Computed values

[rVV10] MoO₃-II [P2₁/m, no. 11], uniaxial strain ∥ [001]: -0.75%: strain energy per atom = 0.080 meV per atom, uniaxial stress (+ tensile, − compressive) = -0.266 GPa
[BLYP] CCdN₂ [R3̄m, no. 166], uniaxial strain ∥ [112̄0]: +0.75%: strain energy per atom = 0.157 meV per atom, uniaxial stress (+ tensile, − compressive) = 0.469 GPa
[MACE-MPA-0 (machine-learned potential)] Ca₂SSe₂Sn [Imm2, no. 44], +2.25% biaxial strain in (001), no Poisson relaxation: strain energy per atom = 9.148 meV per atom, average in-plane stress (tensile positive) = 2.348 GPa
[PBEsol] ordered Mg₀.₂₅Cd₀.₅Hg₀.₂₅S [I4̄2m, no. 121], +1% biaxial strain in (001), no Poisson relaxation: strain energy per atom = 1.855 meV per atom, average in-plane stress (tensile positive) = 1.200 GPa
[vdW-DF3-opt1] Mg3CdO4 [Pmmm], +0.75% uniaxial strain along [100]: strain energy per atom = 0.407 meV per atom, uniaxial stress (+ tensile, − compressive) = 1.813 GPa
[PBEsol] ordered Hg₀.₂₅Zn₀.₇₅Se₀.₂₅Te₀.₇₅ [Pmm2, no. 25], [100], [010] shear strain component = +1.12%: strain energy per atom = 0.149 meV per atom, shear component of the stress tensor = 0.153 GPa
[vdW-DF-cx] ordered BeSe₀.₅Te₀.₅ [I4̄2d, no. 122], +2.25% equibiaxial strain in (100): strain energy per atom = 6.851 meV per atom, average in-plane stress (tensile positive) = 2.411 GPa
[PBEsol] Al₄GaInN₃P₃ [Cm, no. 8], uniaxial strain ∥ [100]: -1.5%: strain energy per atom = 1.711 meV per atom, uniaxial stress (+ tensile, − compressive) = -2.300 GPa
[rev-vdW-DF2] Ag₂HfLiNaS₄ [P4̄2m, no. 111], +1% equibiaxial strain in (001): strain energy per atom = 1.063 meV per atom, average in-plane stress (tensile positive) = 0.676 GPa
[PET-MAD-S 1.6 (machine-learned potential)] Pb4SnS4Se [R-3m], +2% biaxial strain in the (0001) plane: strain energy per atom = 4.687 meV per atom, average in-plane stress (tensile positive) = 1.399 GPa
[r2SCAN+rVV10] zincblende HgSe, uniaxial strain ∥ [111]: -0.5%: strain energy per atom = 0.123 meV per atom, uniaxial stress (+ tensile, − compressive) = -0.258 GPa
[LDA] Se₂Te [C2, no. 5], -2.25% equibiaxial strain in (010) (remark: doubtful: it relaxed to a cell whose proportions differ from the given one's by over 8%): strain energy per atom = 8.583 meV per atom, average in-plane stress (tensile positive) = -2.393 GPa
[Tersoff (force field)] 21R-SiC [R3m], +1.2% uniaxial strain along [1-100]: strain energy per atom = 2.069 meV per atom, uniaxial stress (+ tensile, − compressive) = 5.332 GPa
[SevenNet-0 (machine-learned potential)] ordered Cd₀.₂₅Zn₀.₇₅Te [P4̄m2, no. 115], +0.8% equibiaxial strain in (001): strain energy per atom = 0.507 meV per atom, average in-plane stress (tensile positive) = 0.321 GPa
[PET-OMat-S (machine-learned potential)] AuLiO₂Te₂Y₂ [P4̄m2, no. 115], uniaxial strain ∥ [100]: +2.4%: strain energy per atom = 3.501 meV per atom, uniaxial stress (+ tensile, − compressive) = 2.274 GPa
[PET-OMat-S (machine-learned potential)] B2 CoSi, -1.5% equibiaxial strain in (001): strain energy per atom = 0.121 meV per atom, average in-plane stress (tensile positive) = 0.042 GPa
[PET-OMat-S (machine-learned potential)] AlN₄Sc₂Y [R3̄m, no. 166], +1.6% biaxial strain in (101̄0), no Poisson relaxation: strain energy per atom = 8.194 meV per atom, average in-plane stress (tensile positive) = 6.832 GPa
[PET-OMAD-S (machine-learned potential)] chalcopyrite AgInSe₂ [I4̄2d, no. 122], uniaxial strain ∥ [110]: -3%: strain energy per atom = 3.131 meV per atom, uniaxial stress (+ tensile, − compressive) = -1.178 GPa
[BEEF-vdW] ordered Sn₀.₅Ge₂.₅N₄ [F4̄3m, no. 216], +1.6% equibiaxial strain in (001): strain energy per atom = 4.711 meV per atom, average in-plane stress (tensile positive) = 4.412 GPa
[GFN1-xTB (tight binding)] 2H-WS2 [P63/mmc], +0.75% uniaxial strain along [11-20]: strain energy per atom = 0.573 meV per atom, uniaxial stress (+ tensile, − compressive) = 1.415 GPa
[PET-OMat-S (machine-learned potential)] Cd3Zn3S2Se4 [P3m1], +1.6% uniaxial strain along [1-100], other dimensions held: strain energy per atom = 1.543 meV per atom, uniaxial stress (+ tensile, − compressive) = 1.189 GPa
[PBEsol] Ba2ZnH6 [P-3m1], +2.4% biaxial strain in the (0001) plane: strain energy per atom = 5.093 meV per atom, average in-plane stress (tensile positive) = 2.569 GPa
[PBEsol] ordered Zr₀.₅Ti₀.₅PtSi [P4̄m2, no. 115], -3% equibiaxial strain in (001): strain energy per atom = 23.04 meV per atom, average in-plane stress (tensile positive) = -6.947 GPa
[TM] O₂Sr [Cmcm, no. 63], uniaxial strain ∥ [001]: +2.25% (remark: doubtful: it relaxed to a cell whose proportions differ from the given one's by over 8%): strain energy per atom = 3.824 meV per atom, uniaxial stress (+ tensile, − compressive) = 3.365 GPa